compound	symmetry	theory	vibrational frequency with the highest IR intensity [1/cm]	intensity of the strongest infrared line [km/mol]	total integrated IR intensity [km/mol]	ωLO,max [1/cm]
PuOF	P4/nmm	r2SCAN and HSE06	290	1309	1751	527
KGd(CO3)2	C2/c	r2SCAN and HSE06	1518	2907	8406	1650
lanthanum lutetium oxide	R-3	DFT-r2SCAN	258	2056	4514	575
InGa3N4	P3m1	DFT-r2SCAN	522	2440	7443	735
chalcopyrite zinc tin diphosphide	I-42d	DFT-r2SCAN	310	418	1179	360
Ga5As3Se3	Pmm2	r2SCAN+rVV10 and r2SCAN	264	401	2155	299
YMgInS4	Imma	DFT-r2SCAN	220	862	3659	380
NiS3O9	Cc	r2SCAN+U and HSE06	1215	1050	7447	1380